* PbGeSn4S4TeSe in Cm: PET-MAD-S 1.6 (machine-learned potential) (remark: doubtful: the cell and its end members may not have kept one structure) energy of mixing from Pb2Sn4S4TeSe and Ge2Sn4S4TeSe in the Cm structure 7.055 meV/atom